When BaMg2Au (R3m) is calculated with PBEsol, the Debye temperature from elastic constants is 168.7 K.
When the Cd2SSe (100) surface (Pmmn) (5.8 Å film) is calculated with PBEsol, the E_vac − E_F is 4.97 eV.
When a Sr atom occupying a K lattice site (site 1 of 2) in K3LaBr6 (R-3) (1 in 12) is calculated with HSE06 (remark: doubtful: it includes the strain energy of another functional's geometry), the substitutional energy is 1.04 eV.
When a Mo atom occupying a vanadium lattice site (site 1 of 2) in tavorite LiPVO4F (25% Mo) is calculated with r2SCAN, the total magnetization of the cell is 9 μ_B.
When a neutral Hf vacancy (site 2 of 5) in Hf8C3N3 (P-1) (28-atom cell) is calculated with HSE06, the D(E) averaged from about 0.4 eV below to about 0.4 eV above E_F is 0.299 states/eV per atom.
We ran HSE06 on a film, in (101) orientation, of Sc5Cu4Al (about 13 Å thick ({510} on the underlying cubic axes)) and found that its theoretical band gap is 0.00 eV.
We ran BEEF-vdW on the PdAu3In2 (100) surface (C2/m) (17.8 Å film) (remark: doubtful: it includes the strain energy of another functional's geometry) and found that its E_surf is 0.74 J m-2.
When a (001) film of GdP (about 8 Å thick, with La for the outermost Gd) is calculated with HSE06, the net magnetic moment μ is 1.16 μB/atom.
When Pt substituting for Fe (site 1 of 2) in Fe3O4 (Amm2) (1 in 18) is calculated with PBEsol (remark: doubtful: it relaxed to a cell whose proportions differ from the given one's by over 8%), the D(E) averaged from about 0.4 eV below to about 0.4 eV above E_F is 0.578 states/eV per atom, the near-E_F spin polarization is 1.46 %, the total magnetization of the cell is 4.326 μ_B and the maximum site-projected spin moment is 3.586 μ_B.
When the La2Cu3Al (10-10) surface (P63/mmc) (4.8 Å film) is calculated with r2SCAN+SOC, the D(E) averaged from about 0.2 eV below to about 0.2 eV above E_F is 0.922 states/eV per atom.
We ran LDA on the Pb8Te (001) surface (I4/mmm) (5.0 Å film) (remark: doubtful: it includes the strain energy of another functional's geometry) and found that its E_surf is 0.32 J m-2.
When Ba3PbO4 (Amm2) is calculated with vdW-DF-C09, the electron band mass is 0.83 m_e.